Simulation summary

Within PBEsol ΔSCF on r2SCAN+rVV10 geometries, a C atom (in CH3; bonded to 3 H, and to Si of the surface; one of 3 alike) of reacted InMe3 (split into In (on N) and 3 × CH3 (on Si)) on pristine β-Si3N4(0001) (coverage 0.67 per nm²) (remark: not checked against measurements; the surface is metastable, as it has a lower form; other products may be lower) is found to have a C 1s core-level shift relative to C bonded to 3 H and In in gas-phase InMe3 of 0.08 eV.

Within HSE06 ΔSCF on r2SCAN+rVV10 geometries, a C atom (in a molecule with no bond to the surface; bonded to 3 H and C) of intact adsorbed acetic acid on amorphous SiO2 with 4.1 OH per nm² (coverage 0.69 per nm²) (remark: not checked against measurements; one small patch, and a learned potential made the glass; the surface is metastable, as it has a lower form) is found to have a C 1s XPS chemical shift referenced to the C atom bonded to C and 3 H in the free AcOH molecule of -0.42 eV.

A C atom (in C2H5O; bonded to 2 H, O and C) of reacted EtOH (split into C2H5O (on Hf) and H (on O)) on bare monoclinic HfO2(001) (coverage 0.95 per nm²) was studied in PBEsol ΔSCF on r2SCAN+rVV10 geometries (remark: not checked against measurements; the surface is metastable, as it has a lower form; other products may be lower), where its core-level C 1s binding-energy shift (relative to C bonded to 2 H, O and C in gaseous EtOH) equals -0.60 eV.

A C atom (bonded to 4 Si at 1.91 to 1.96 Å; 0.6 Å into the 4H-SiC from the interface) in a stack of (11-20) 4H-SiC with a nitrided SiO2 dielectric was studied in r2SCAN ΔSCF on HSE06 geometries (remark: atoms' shifts narrowly missed their lab check; one small model of the interface), where its C 1s chemical shift from the average binding energy in the bulk-like region of the 4H-SiC equals 0.77 eV.